the aqueous cleavage of the Ge-Ge bond of Ge(GeH3)(OH)2-GeH3 (a cluster model of germanium) by HF2⁻, 4 further explicit waters, etchant at 1 mol/L, associative path by PBE0-D3(BJ)/SMD//B3LYP-D4 (remark: this method missed its lab check) => Gibbs energy of the reactant complex relative to the separated reactants (25 °C) 12.9 kJ/mol, Gibbs energy of the first transition state relative to the separated reactants (Ge-F forms, 25 °C) 62.7 kJ/mol, Gibbs energy of the first intermediate relative to the separated reactants (adduct, 25 °C) 39.5 kJ/mol, Gibbs energy of the second transition state relative to the separated reactants (Ge-Ge breaks and H transfer, 25 °C) 107.1 kJ/mol, Gibbs energy of the second intermediate relative to the separated reactants (with the bond broken and a new group on the center, 25 °C) 105.6 kJ/mol, Gibbs energy of the third transition state relative to the separated reactants (H transfer, 25 °C) 113.0 kJ/mol
In-O bond breaking by HF(aq) plus H3O⁺(aq) in In2O3 modeled as an InCl2(H2O)-OIn(OH)2(H2O) cluster, reactants plus 3 explicit H2O, preformed etchant complex conc. 1 M, incoming group attaches to the metal first by PBE0-D3(BJ)/SMD//B3LYP-D4 (remark: this method missed its lab check; a structure keeps a stray imaginary mode; includes the metal's uptake of water; the metal may hold too few waters; forms with a further bridge, which can be much lower, were left out) => Gibbs energy of the reactant complex relative to the separated reactants (25 °C) -90.8 kJ/mol
the aqueous cleavage of the Si-C bond of Si(CH3)(OH)2-CH3 (a cluster model of a low-k organosilicate) by water, 3 further explicit waters, in pure water, dissociative path by PBE0-D3(BJ)/SMD//B3LYP-D4 (remark: this method missed its lab check) => Gibbs energy of the reactant complex relative to the separated reactants (25 °C) 7.7 kJ/mol, Gibbs energy of the first transition state relative to the separated reactants (Si-C breaks and 3 H transfers, 25 °C) 189.3 kJ/mol, Gibbs energy of the intermediate relative to the separated reactants (with the bond broken and nothing in its place, 25 °C) 110.2 kJ/mol, Gibbs energy of the product complex relative to the separated reactants (25 °C) -77.3 kJ/mol
Ge-Si bond breaking by F⁻(aq) in SiGe modeled as a Ge(OH)F2-SiH3 cluster, 3 additional explicit H₂O, etchant at 1 mol L⁻¹, associative reaction path by LC-ωPBE-D3(BJ)/SMD//B3LYP-D4 (remark: this method missed its lab check) => Gibbs energy of the reactant complex relative to the separated reactants (25 °C) 22.9 kJ/mol, Gibbs energy of the intermediate relative to the separated reactants (adduct, 25 °C) 5.2 kJ/mol, Gibbs energy of the second transition state relative to the separated reactants (Ge-O forms, Ge-Si breaks and H transfer, 25 °C) 166.3 kJ/mol, Gibbs energy of the product complex relative to the separated reactants (25 °C) -20.2 kJ/mol
aqueous cleavage of the Al-O bond of Al(OH)2(H2O)-OSi(OH)3 (a cluster model of a silicate of Al) by acid hydrolysis with H3O⁺, reactants plus 3 explicit H2O, etchant conc. 1 M, hydrolysis route by ωB97M-V/SMD//B3LYP-D4 (remark: this method missed its lab check; includes the metal's uptake of water; the metal may hold too few waters; forms with a further bridge, which can be much lower, were left out) => Gibbs energy of the reactant complex relative to the separated reactants (25 °C) -24.9 kJ/mol, Gibbs energy of the product complex relative to the separated reactants (25 °C) 0.3 kJ/mol
oxidative attack of H2SO5 in water on the Si–Si bond of SiH(OH)-Si at a (100)-type edge of the hydrogen-terminated Si10 cage model of silicon, 3 extra waters included explicitly, relative to the preassociated etchant at 1 M, multistep oxidation path by ωB97M-V/SMD//B3LYP-D4 (remark: this method missed its lab check) => Gibbs energy of the reactant complex relative to the separated reactants (25 °C) 17.7 kJ/mol, Gibbs energy of the first transition state relative to the separated reactants (Si-O forms and 2 H transfers, 25 °C) 95.1 kJ/mol, Gibbs energy of the intermediate relative to the separated reactants (adduct, 25 °C) 90.6 kJ/mol, Gibbs energy of the second transition state relative to the separated reactants (Si-O forms, Si-Si breaks, O-O breaks and H transfer, 25 °C) 104.0 kJ/mol, Gibbs energy of the product complex relative to the separated reactants (25 °C) -484.8 kJ/mol
aqueous wet-etch step in which water, with help from H3PO4, breaks the Si-O bond of the low-k OSG model Si(CH3)3-OH, 3 additional explicit H₂O, etchant at 1 mol L⁻¹, associative reaction path by r2SCAN-D4/SMD//B3LYP-D4 (remark: this method missed its lab check) => Gibbs energy of the reactant complex relative to the separated reactants (25 °C) 19.1 kJ/mol, Gibbs energy of the first transition state relative to the separated reactants (Si-O forms and H transfer, 25 °C) 78.3 kJ/mol, Gibbs energy of the intermediate relative to the separated reactants (adduct, 25 °C) 78.6 kJ/mol, Gibbs energy of the product complex relative to the separated reactants (25 °C) 6.8 kJ/mol
OH⁻-induced rupture of the Si–Si bond in the model silicon cluster SiH3-SiH3 in water, 4 additional explicit H₂O, etchant at 1 mol L⁻¹, associative reaction path by ωB97M-V/SMD//B3LYP-D4 (remark: this method missed its lab check) => Gibbs energy of the reactant complex relative to the separated reactants (25 °C) 29.5 kJ/mol, Gibbs energy of the first transition state relative to the separated reactants (Si-O forms, 25 °C) 43.6 kJ/mol, Gibbs energy of the first intermediate relative to the separated reactants (adduct, 25 °C) 33.6 kJ/mol, Gibbs energy of the second transition state relative to the separated reactants (Si-Si breaks, 25 °C) 40.2 kJ/mol, Gibbs energy of the second intermediate relative to the separated reactants (with the bond broken and a new group on the center, 25 °C) 23.7 kJ/mol, Gibbs energy of the third transition state relative to the separated reactants (H transfer, 25 °C) 25.1 kJ/mol
the aqueous cleavage of the Si-Ge bond of Si(GeH3)2(OH)-GeH3 (a cluster model of SiGe) by HF with H3O⁺, 3 further explicit waters, etchant at 1 mol/L, its parts already together, associative path by ωB97M-V/C-PCM//B3LYP-D4 (remark: this method missed its lab check) => Gibbs energy of the reactant complex relative to the separated reactants (25 °C) 31.9 kJ/mol, Gibbs energy of the first transition state relative to the separated reactants (Si-F forms and H transfer, 25 °C) 52.4 kJ/mol, Gibbs energy of the first intermediate relative to the separated reactants (adduct, 25 °C) 56.9 kJ/mol, Gibbs energy of the second transition state relative to the separated reactants (Si-Ge breaks and H transfer, 25 °C) 127.7 kJ/mol, Gibbs energy of the second intermediate relative to the separated reactants (with the bond broken and a new group on the center, 25 °C) 105.4 kJ/mol, Gibbs energy of the product complex relative to the separated reactants (25 °C) -61.3 kJ/mol
aqueous Si(GeH3)(OH)2-GeH3 + HF2⁻ reaction (Si–Ge cleavage, SiGe cluster model), 1 extra explicit H2O, etchant concentration 1 mol/L, stepwise via adduct by ωB97M-V/C-PCM//B3LYP-D4 (remark: this method missed its lab check; with so few waters the separated reactants lie too high, so the etchant seems too reactive) => Gibbs energy of the reactant complex relative to the separated reactants (25 °C) 4.3 kJ/mol, Gibbs energy of the first transition state relative to the separated reactants (Si-F forms, 25 °C) 43.6 kJ/mol, Gibbs energy of the first intermediate relative to the separated reactants (adduct, 25 °C) 20.2 kJ/mol, Gibbs energy of the second transition state relative to the separated reactants (Si-Ge breaks, 25 °C) 32.3 kJ/mol, Gibbs energy of the second intermediate relative to the separated reactants (with the bond broken and a new group on the center, 25 °C) 8.1 kJ/mol, Gibbs energy of the third transition state relative to the separated reactants (2 H transfers, 25 °C) 9.0 kJ/mol
oxidation of the Si–Ge bond in the SiGe cluster model Si(GeH3)(OH)F-GeH3 by H2O2 in aqueous solution, 3 additional explicit water molecules, 1 M etchant, stepwise oxidation by PBE0-D3(BJ)/SMD//B3LYP-D4 (remark: this method missed its lab check) => Gibbs energy of the reactant complex relative to the separated reactants (25 °C) 16.1 kJ/mol, Gibbs energy of the intermediate relative to the separated reactants (adduct, 25 °C) 51.9 kJ/mol, Gibbs energy of the second transition state relative to the separated reactants (Ge-O forms, Si-Ge breaks, O-O breaks and H transfer, 25 °C) 68.1 kJ/mol, Gibbs energy of the product complex relative to the separated reactants (25 °C) -439.7 kJ/mol
hydrolysis of the Si–O bond in the SiO2 cluster model Si(OSiH3)F2-OSiH3 by H2O in aqueous solution, associative pathway in pure water, 2 extra explicit H2O by ωB97M-V/C-PCM//B3LYP-D4 (remark: this method missed its lab check) => Gibbs energy of the reactant complex relative to the separated reactants (25 °C) 27.2 kJ/mol, Gibbs energy of the first transition state relative to the separated reactants (Si-O forms, 25 °C) 40.6 kJ/mol, Gibbs energy of the first intermediate relative to the separated reactants (adduct, 25 °C) 27.1 kJ/mol, Gibbs energy of the second transition state relative to the separated reactants (H transfer, 25 °C) 63.9 kJ/mol, Gibbs energy of the second intermediate relative to the separated reactants (adduct, 25 °C) 51.8 kJ/mol, Gibbs energy of the third intermediate relative to the separated reactants (adduct, 25 °C) 47.3 kJ/mol